DFT results

| crystal | symmetry | system | method | net μ_spin per cell [Bohr magnetons] | maximum atom-resolved spin moment [Bohr magnetons] |
|---|---|---|---|---|---|
| zinc chromite (ZnCr2O4) | I4_1/amd | neutral oxygen self-interstitial, 28 atoms/cell | mBJ | 0.000 | 2.735 |